Calculated properties

Task: estimate the r²SCAN result for Na4SrLa3Ta2V6O24 (C2).
Answer: formation energy -2.96 eV/atom

Task: estimate the r2SCAN+rVV10 result for trigonal BaTiB2O6 (No. 163).
Answer: formation energy -3.09 eV/atom

Task: estimate the r2SCAN+rVV10 result for monoclinic Cu2KCl4F (No. 14).
Answer: formation energy -1.37 eV/atom

Q: What does r²SCAN give for orthorhombic CuMoCa2 (No. 26)?
A: The formation energy is 0.01 eV/atom.

Q: What does r²SCAN give for GeIr2O6 (P21/c)?
A: The formation energy is -1.22 eV/atom.

Task: estimate the r²SCAN result for orthorhombic Ir2O3F (No. 38).
Answer: formation energy -0.92 eV/atom

Q: What does r2SCAN+U give for rhombohedral Tc2MnMgO6 (No. 146)?
A: The formation energy is -2.06 eV/atom.

Task: estimate the r2SCAN+rVV10 result for CuNiFeKrS4 (P21/m).
Answer: formation energy -0.33 eV/atom

Task: estimate the r2SCAN+U result for orthorhombic MgCu3Si4O12 (No. 53).
Answer: formation energy -2.38 eV/atom

Q: What does r²SCAN give for tetragonal Cs4SiBr3 (No. 111)?
A: The formation energy is -1.52 eV/atom.

Task: estimate the r2SCAN+rVV10 result for monoclinic BiSn2F (No. 11).
Answer: formation energy -0.85 eV/atom

Task: estimate the r²SCAN result for Ti4MnInGaAl (Pmmm).
Answer: formation energy -0.32 eV/atom

Task: estimate the r2SCAN+U result for CuCrO4 (Cmcm).
Answer: formation energy -1.36 eV/atom

Q: What does r²SCAN give for monoclinic WRu2O6 (No. 12)?
A: The formation energy is -1.55 eV/atom.

Task: estimate the vdW-DF3-opt2 result for rhombohedral Sb2Te2S (No. 166).
Answer: formation energy -0.19 eV/atom

Q: What does r²SCAN give for orthorhombic Sn3Rh3Fe2Ti3 (No. 44)?
A: The formation energy is -0.55 eV/atom.